r2SCAN+rVV10 gives CaBrCl (space group No. 156) a ΔE(VB1–VB2) of 0.10 eV.
r2SCAN+rVV10 predicts that Zn2PI (space group No. 122) has a ΔE(VB1–VB2) of 0.00 eV.
r2SCAN+rVV10 predicts that KAgSe (space group P4/nmm) has a ΔE(VB1–VB2) of 0.00 eV.
r2SCAN predicts that K2Ge4O7 (space group No. 164) has a ΔE(VB1–VB2) of 0.64 eV.
r2SCAN gives K3LaBi2O6 (space group No. 164) a ΔE(VB1–VB2) of 0.02 eV.
r2SCAN+rVV10 predicts that RbBeP (space group No. 62) has a ΔE(VB1–VB2) of 0.00 eV.
r2SCAN+rVV10 predicts that SbI5Cl6 (space group No. 2) has a ΔE(VB1–VB2) of 0.10 eV.
r2SCAN predicts that Rb3TcN3 (space group No. 14) has a ΔE(VB1–VB2) of 0.00 eV.
r2SCAN gives Nb2Ir2SnGe (space group Pm) a ΔE(VB1–VB2) of 0.00 eV.
r2SCAN+rVV10 predicts that Na6BaI8 (space group No. 225) has a ΔE(VB1–VB2) of 0.00 eV.
r2SCAN+rVV10 predicts that K2BiScSe4 (space group No. 10) has a ΔE(VB1–VB2) of 0.37 eV.
r2SCAN predicts that LiBaBiS3 (space group No. 62) has a ΔE(VB1–VB2) of 0.39 eV.
r2SCAN predicts that KTl2In3F12 (space group No. 166) has a ΔE(VB1–VB2) of 0.07 eV.
r2SCAN+rVV10 gives C6H10N18O4 (space group No. 14) a ΔE(VB1–VB2) of 0.00 eV.
r2SCAN gives AgBS2O8 (space group No. 130) a ΔE(VB1–VB2) of 0.00 eV.
r2SCAN+rVV10 gives Mg2PbBi2 (space group No. 164) a ΔE(VB1–VB2) of 0.11 eV.
r2SCAN+rVV10 predicts that C8H5BrN2S (space group P-1) has a ΔE(VB1–VB2) of 0.15 eV.
r2SCAN predicts that AgPdAuF6 (space group P42nm) has a ΔE(VB1–VB2) of 0.00 eV.
r2SCAN gives CsPTeO5 (space group No. 2) a ΔE(VB1–VB2) of 0.00 eV.
r2SCAN+rVV10 gives Tl2SnCl5F (space group No. 107) a ΔE(VB1–VB2) of 0.17 eV.
r2SCAN+rVV10 predicts that Rb2AcScS4 (space group No. 10) has a ΔE(VB1–VB2) of 0.06 eV.
r2SCAN+rVV10 gives C5H12Br3Cu2N (space group No. 2) a ΔE(VB1–VB2) of 0.00 eV.
r2SCAN predicts that KNaGa2H8 (space group No. 166) has a ΔE(VB1–VB2) of 0.20 eV.
r2SCAN+rVV10 predicts that Rb3OBr (space group No. 62) has a ΔE(VB1–VB2) of 0.00 eV.
r2SCAN+rVV10 gives RbTmS2 (space group No. 166) a ΔE(VB1–VB2) of 0.00 eV.
r2SCAN predicts that NaSr2AcO4 (space group No. 10) has a ΔE(VB1–VB2) of 0.21 eV.
r2SCAN+rVV10 gives Nb3TeBr3Cl4 (space group No. 156) a ΔE(VB1–VB2) of 0.00 eV.
r2SCAN+rVV10 gives Cs2Se2O5 (space group Cm) a ΔE(VB1–VB2) of 0.16 eV.
r2SCAN+rVV10 predicts that C14H12CdN8S2 (space group No. 15) has a ΔE(VB1–VB2) of 0.00 eV.
r2SCAN+rVV10 predicts that TlAuCl4 (space group No. 15) has a ΔE(VB1–VB2) of 0.00 eV.
r2SCAN gives Sr4HgSn2 (space group No. 166) a ΔE(VB1–VB2) of 0.71 eV.
r2SCAN+rVV10 predicts that Bi2TeSe2 (space group No. 160) has a ΔE(VB1–VB2) of 0.75 eV.